Q: What does HSE06-D3(BJ)//r2SCAN+rVV10 with a ωB97M-V cluster correction give for the reaction SiH3(g) + Cl* → SiH3Cl(g) (abstraction by a radical) at a surface Si atom on chlorine-covered (111) surface of silicon (simulation box cross-sectional area: 1.15 nm2) (remark: not checked against measurements)?
A: The E_ads before reaction (negative = bound) is -0.16 eV, the reaction energy from separated reactants to separated products is -0.57 eV, the reaction energy from isolated reactants to adsorbed products (before desorption) is -0.91 eV and the desorption energy of the gaseous byproduct is 0.34 eV.

Task: estimate the r2SCAN+rVV10 result for the reaction O-Ta(NMe2)4* + H → O-Ta(NMe2)3* + HNMe2 (ligand's removal by a hydrogen atom; following O-H* + Ta(NMe2)5 → O-Ta(NMe2)4* + HNMe2; the grafted Ta is bonded to one O of the surface) on α-cristobalite SiO₂(101) terminated by 4.9 non-geminal single silanol groups per nm² (slab model with a 1.63 nm² lateral cell) (remark: not checked against measurements; an electron probably moves on adsorption; the surface has already gained unpaired spins).
Answer: reactant adsorption energy (negative if bound) -0.87 eV

Q: What does rev-vdW-DF2//r2SCAN+rVV10 give for the reaction Si2H6(g) → SiH3* + SiH3* (dissociative adsorption; SiH3 goes to the Si atom and SiH3 to the Ge atom) at the two atoms of one dimer (bare Si and bare Ge) on hydrogen-passivated (2×1) reconstruction of the silicon (001) surface, outside the reaction site (slab model with a 2.36 nm² lateral cell) (remark: not checked against measurements)?
A: The reactant adsorption energy (negative if bound) is -0.51 eV and the energy of the product relative to the separated reactants is -2.16 eV.

Q: What does HSE06-D3(BJ)//r2SCAN+rVV10 give for the etch step *Hf + *OH + HBr(g) → *Hf-Br + H2O(g) (HBr turning OH into H2O) on amorphous HfO2 with 6.7 OH per nm² (1.19 nm² cell) (remark: not checked against measurements; one patch of a glass that a learned potential made)?
A: The reactant adsorption energy before reaction (negative means binding) is -0.58 eV, the reaction energy from the separated reactants to the separated products is -0.80 eV, the energy of reaction at the most favorable site found, from isolated reactants to desorbed products is -0.89 eV, the reaction energy from the separated reactants to the adsorbed products, before desorption is -1.35 eV and the desorption energy of the product molecule is 0.55 eV.

Task: estimate the HSE06-D3(BJ)//r2SCAN+rVV10 result for the reaction C2H4(g) → C2H4* (addition to dangling bonds; one C atom bonds to each site) at the two atoms of one dimer (bare Ge and bare Ge) on hydrogen-passivated (2×1) reconstruction of the germanium (001) surface, outside the reaction site (slab model with a 2.56 nm² lateral cell) (remark: not checked against measurements).
Answer: reactant adsorption energy (negative if bound) -0.69 eV and energy of the product relative to the separated reactants -1.59 eV

Q: What does HSE06-D3(BJ)//r2SCAN+rVV10 give for the etch step (*N)2SiF2 + HF(g) → (*N)SiF3 + *NH (HF breaking the Si-N back bond; once the site has reacted with 1 HF) on a-Si₃N₄ (4.3 F nm⁻², 4.3 NH nm⁻²) (at the Si atom initially bonded to two F (1.58, 1.58 Å) and two N (1.72, 1.74 Å), 1.72 Å bond cleaved, 1.16 nm² surface cell) (remark: not checked against measurements; one patch of a glass that a learned potential made; one site of one small amorphous model; the surface is metastable, as it has a lower form)?
A: The E_ads of the reactant (negative if bound) is -0.39 eV and the relative energy of the product at the best site found (separated reactants as zero) is -1.38 eV.

Q: What does r2SCAN+rVV10 give for the reaction Zn(CH3)2(g) → ZnCH3* + CH3* (dissociative adsorption; ZnCH3 goes to the As atom and CH3 to the Al atom) at two bonded surface atoms (bare Al and bare As) on clean (110) surface of AlAs (slab model with a 1.36 nm² lateral cell) (remark: not checked against measurements)?
A: The reactant adsorption energy (negative if bound) is -1.44 eV and the energy of the product relative to the separated reactants is -1.53 eV.

Task: estimate the RPBE//r2SCAN+rVV10 result for the reaction H2O(g) → OH* + H* (dissociative adsorption; OH goes to the Ga rest atom and H to the Ga adatom) at an adatom and the nearest rest atom (bare Ga and bare Ga) on bare GaN(0001)-2×2 surface with Ga adatoms (slab model with a 1.05 nm² lateral cell) (remark: not checked against measurements).
Answer: reactant adsorption energy (negative if bound) -0.66 eV and energy of the product relative to the separated reactants -0.99 eV